Within r2SCAN, Mg-site Sb in double perovskite barium magnesium tungstate (1-in-4 replacement) is found to have a unit-cell parameter a of 8.218 angstrom, a mean dopant–neighbour distance over the 6 closest atoms of 2.188 angstrom and a relative change in volume per atom of 3.896 %.